DFT results

formula, symmetry, system, theory, remark, result
bare W(110) versus amorphous Si3N4 with surface densities of 4.3 nm⁻² NH2 and 4.3 nm⁻² NH, -, "initial uptake of bis(tert-butylimido)bis(dimethylamido)molybdenum after the inhibitor trimethoxy(propyl)silane (100 Pa; a full layer wherever it stays), under 10 Pa of precursor", transition-state theory on optB88-vdW//r2SCAN+rVV10 (no better than guessing on published processes), "r2SCAN+rVV10 missed its lab check on sticking probabilities; first steps on ideal surfaces, not a film's selectivity; one patch of a glass that a learned potential made; the limits are for a further step that takes 1 s or no time; the slab has a lower form; this approach missed its lab check on selectivity", lower limit of the common logarithm of the W(110)-to-Si3N4 uptake-rate ratio at 150 °C -30.6; upper limit of log10(R_W(110)/R_Si3N4) for uptake at 150 °C -24.1
"Hf0.5Zr0.5O2 + 6.25 at.% Ce (cation basis), orthorhombic Pbca, antipolar", -, "-1% biaxial strain relative to the polar phase's (001) plane, lowest-energy orientation for this phase, one Hf15Zr15Ce2O64 SQS cell", r2SCAN+rVV10, -, effective number of nearest neighbors of O 3.4; average bond distance of O to its bonded neighbors 2.142 Å
Co at the coincidence interface of Cu(111) with C-terminated 3C-SiC(-1-1-1), -, "one solute atom per 0.72 nm², matched at 13:9 surface cells, rotated by 13.9°, SiC strained by -1.4% and -1.4%", DFT-PBEsol, "the same calculation in r2SCAN missed its lab check; an idealized interface, with no sites tried inside the SiC; includes a transfer of charge that parted faces wouldn't have", "Rice-Wang change in work of separation per solute atom, solute on the SiC fracture surface (negative if embrittling) -0.37 eV"
In-Zn-O in the amorphous phase (In:Zn at. ratio 1:1), -, "In atom (bonded to 5 O at 2.04 to 2.33 Å), pristine, quenched model 2", HSE06 on r2SCAN geometries, "such values missed their lab check, which had only other elements; a learned potential made the glass; the sign means little, as η is near 1", C_Q (e²qQ/h) of ¹¹⁵In -290 MHz
In-Ga-O in the amorphous phase (In:Ga at. ratio 3:1), -, "O atom (bonded to 4 In; 2.83 Å from the defect) at an O vacancy holding two H (charge 0; as two H on metals; the missing O was bonded to 3 In; nearest metals In at 1.9 Å, In at 2.1 Å, In at 2.1 Å, In at 3.7 Å and In at 3.7 Å)", DFT (r2SCAN), not checked against measurements; a learned potential made the glass; with the core hole its sign may differ, "initial-state contribution to the O 1s binding energy shift from the average over O atoms in the defect-free film -0.02 eV; initial-state contribution to the O 1s binding energy shift, referenced to the same atom with no defect present 0.12 eV"
beta-silicon nitride, "P63/m, #176", "Ta_i defect, charge 0, spin 1/2, about S6 symmetry, nucleus: N with 3 Si at 1.75 to 1.76 Å and 1 Ta at 2.44 Å, 2.44 Å from the atom with the most spin, mean of 6 alike", r2SCAN on HSE06 geometries, -, CQ(¹⁴N) -1.33 MHz; Voronoi spin population of the atom 0.012 electrons
aqueous cleavage of the Si-O bond of Si(CH2SiH3)(OH)2-OSiH3 (a cluster model of a low-k film or a silane's monolayer) by HF, -, "1 M etchant, 3 more waters treated explicitly, associative channel", ωB97M-V/SMD//B3LYP-D4, this method missed its lab check, "reactant-complex free energy at 25 °C, referenced to the free reactants 20.8 kJ/mol; Gibbs free energy of the first transition state (Si-F bond formation and 2 H transfers) relative to the separated reactants at 25 °C 61.4 kJ/mol; Gibbs energy change from the separated reactants to the first intermediate (adduct) at 25 °C 60.5 kJ/mol; ΔG(IM2) relative to isolated reactants (adduct, T = 25 °C) 43.9 kJ/mol; Gibbs energy ΔG of the post-reactive complex relative to the reactants at infinite separation (25 °C) 12.7 kJ/mol"
Mo (molybdenum), "Im-3m, #229", "surface step with line direction [1-10] on the (110) plane, non-reconstructed, one atomic layer in height", RPBE on rescaled PBEsol geometries, not checked against measurements; not resolved from the numerical error, "step-step interaction coefficient A (energy per unit length A/w², terrace width w) -346 meV Å"